{"formula": "Ru3Pt5", "sg": "Cmmm", "xc": "PBEsol", "volume [Å³ per atom]": 14.3}
{"formula": "ZrNb2WS8", "sg": "P3m1, No. 156", "xc": "GFN1-xTB (tight binding)", "remark": "doubtful: it relaxed to a cell whose proportions differ from the given one's by over 8%", "volume [Å³ per atom]": 17.9}